An In atom (bonded to 6 O at 2.09 to 2.34 Å) in amorphous indium zinc oxide with an atomic In:Zn ratio of 5:1 (non-defective cell, melt-quench realization 5) was studied in LAK on r²SCAN geometries (remark: such values missed their lab check, which had only other elements; a learned potential made the glass), where its quadrupole coupling C_Q of ¹¹⁵In equals -145 MHz.
nitrogen substituting for oxygen near the interface of amorphous Al2O3 on amorphous InGaZn4O7 (0.0 Å into the amorphous Al2O3 from interface 1, at a site bonded to 2 Al + 2 Zn, Fermi level at the VBM of amorphous InGaZn4O7, against N2 molecules and O2 molecules) was studied in r²SCAN (remark: one site in one model; includes a wider rearrangement of the stack; not checked against measurements), where its formation energy (charge +2) equals 3.60 eV.
Si segregant at the coincidence interface between Ir(111) and β-Si3N4(0001) (solute coverage 1 atom per 1.60 nm², 25:3 coincidence cell, 30° rotation, Si3N4 strained 3.2% and 3.2%) was studied in PBEsol (remark: not checked against measurements; an idealized interface, with no sites tried inside the Si3N4), where its segregation energy from a substitutional site in bulk Ir (negative if bound) (most stable site) equals -1.31 eV.
Within r²SCAN, cubic indium monoarsenide (InAs) (space group F-43m, cubic) (pulled along [100] under a steady isostatic pressure of 4 GPa, otherwise free to deform, stress and strain zeroed after pressurization) is found to have a transverse strain (perpendicular to the load and to [010], at 15% tensile strain) of -4.9 %, a transverse strain (perpendicular to the load and to [010], at 17.5% tensile strain) of -5.5 % and a transverse strain (perpendicular to the load and to [010], at 20% tensile strain) of -6.1 %.
Within harmonic transition-state theory on RPBE//rev-vdW-DF2, the reaction cyclo[CCHCHCHCHCH]* → cyclo[CCCHCHCHCH]* + H* on Si/Ti-terminated C54-TiSi2(131) (axes a < b < c) is found to have a log10 of the forward rate constant in s⁻¹ (200 °C) of 3.9, a log10 of the forward rate constant in s⁻¹ (300 °C) of 5.5, a log10 of the forward rate constant in s⁻¹ (400 °C) of 6.7 and a log10 of the backward rate constant in s⁻¹ (300 °C, per site at unit coverages) of 7.4.
a shorted capacitor of tetragonal (P42/nmc) ZrO2 (100) between O-ended IrO2(100) electrodes (8 cation planes thick, clamped to the polar phase's lattice, pseudocubic indices, fourfold axis in the plane along the polar phase's long axis, rutile IrO2 strained to fit the film, single domain, at the narrower of its two interfaces) was studied in r²SCAN+rVV10 (remark: not checked against measurements; the film reconstructed here), where its distance from the film's outermost cations to the electrode's first plane equals 1.67 Å, its buckling of the electrode's first plane equals 0.31 Å, its Bader charge of the nearer half of the electrode equals -1.28 e/nm², its mean Bader charge of the film's outermost O equals -1.13 e and its greatest height of the film's O beyond its outermost cations equals 1.14 Å.
Within one-shot HSE06 on r²SCAN+rVV10 orbitals and geometries, a free-standing (010) film of 6 cation layers cut from polar orthorhombic (Pca21) HfO2 (polar axis c, with 1 H2O taken up on each face per 26 Å² cell) (remark: the same calculation in r2SCAN+rVV10 missed its lab check; the bare film is only metastable) is found to have an energy change from the bare film (per H2O taken up, negative if favorable) of -1.829 eV.
Within LAK on r²SCAN geometries, an O atom (bonded to 2 In and 1 Ga; 2.99 Å from the defect) at an O vacancy holding one H (charge -1; as H on metal; the missing O was bonded to 1 In, 1 Ga and 2 Zn; nearest metals Ga at 1.8 Å, Zn at 2.1 Å, In at 2.4 Å, Zn at 2.7 Å and Ga at 3.2 Å) in amorphous In-Ga-Zn oxide (In:Ga:Zn = 3:2:1) (remark: such values missed their lab check; a learned potential made the glass; it may ionize in a larger cell; metals trap two of the electrons, and in HSE06 such forms are almost never as stable as charge +1) is found to have a quadrupole coupling C_Q of ¹⁷O of 4.43 MHz.
The etch step (*N)2(*NH)Si(CH3) + H2O(g) → (*N)2(*NH)Si(OH) + CH4(g) (H2O replacing CH3) on β-Si3N4(0001) with a mixed termination of 6.0 NH2 nm⁻² and 6.0 NH nm⁻² (computational cell spanning 1.50 nm² in the surface plane) was studied in r²SCAN+rVV10, where its calculated gap of the thin slab with its surface states (before the step) equals 3.74 eV and its calculated gap of the thin slab with its surface states (after the step, with any gaseous product gone) equals 3.91 eV.
Within HSE06, an H at an O vacancy site in amorphous In Sn oxide with In and Sn in the atomic ratio 9:1 (mean value over the sites) (remark: a learned potential made the glass; not checked against measurements; the RPA puts such levels lower in energy; some of its traps are shallow in r2SCAN, and may ionise in a larger cell; leaves out sites that trap nothing; at some sites another trap is over 1 eV lower) is found to have a transition level below conduction band (+1/-1) of -1.61 eV and a transition level below conduction band (+1/-1, after any downhill hop at each charge) of -1.64 eV.
The reaction Si3H8(g) → SiH(SiH3)2* + H* (dissociative adsorption) at facing atoms of two dimer rows (bare Si and bare Si) on clean Si(001)-(2×1) surface (calculated in a cell of 2.36 square nanometers) was studied in r²SCAN+rVV10 (remark: not checked against measurements), where its adsorption energy before reaction (negative if bound) equals -0.80 eV.
Ca_{Y}–Si_{Y} in cubic yttrium sesquioxide (charge -1, spin 1/2, on the Y site with 6 O at a mean 2.28 Å and the Y site with 6 O at a mean 2.28 Å, about C1 symmetry, nucleus: Si with 4 O at 1.66 to 1.70 Å, part of the defect, 3.75 Å from the atom with the most spin) was studied in DD-PBE0 on HSE06 geometries (remark: this charge is never the stable one; the isotropic part lacks core polarization), where its isotropic ²⁹Si hyperfine coupling a equals -19.7 MHz and its axial ²⁹Si hyperfine coupling b (A∥ = a + 2b) equals -0.73 MHz.